Calculations on the reaction MeOH → OMe* + H* (dissociative adsorption) on bare monoclinic WO3(001) (in-plane supercell area 1.08 nm²) with r2SCAN+rVV10 (remark: the saddle may be that of another motion) yield a R(H-O) in the transition-state geometry, new bond of 0.96 Å, a R(O-W) in the transition-state geometry, new bond of 1.90 Å, a TS bond length of the H–O bond that is cleaved of 3.60 Å and a lower bound on the imaginary frequency of the transition state of 149 cm^-1.

With r2SCAN+rVV10, we obtain for the reaction Sn-O-H* + Ti(OMe)4 → Sn-O-Ti(OMe)3* + MeOH (next cycle's ligand exchange; following O-H* + SnCl4 → O-SnCl3* + HCl and then O-SnCl3* + H2O → O-SnCl2(OH)* + HCl and then O-SnCl2(OH)* + H2O → O-SnCl(OH)2* + HCl and then O-SnCl(OH)2* + H2O → O-Sn(OH)3* + HCl; the grafted Sn is bonded to one O and one OH of the surface) on α-cristobalite SiO2(101) with a single-silanol density of 4.9 nm⁻² (A_cell = 1.63 nm²) (remark: other bonds change too; the starting surface has a lower form) a saddle-point distance R(H···O) of the bond formed in the reaction of 1.19 Å, a saddle-point distance R(Ti···O) of the bond formed in the reaction of 2.14 Å, a TS bond length of the scissile O-H bond of 1.24 Å, a TS bond length of the scissile Ti-O bond of 2.02 Å and a lower bound on the imaginary frequency of the transition state of 861 cm^-1.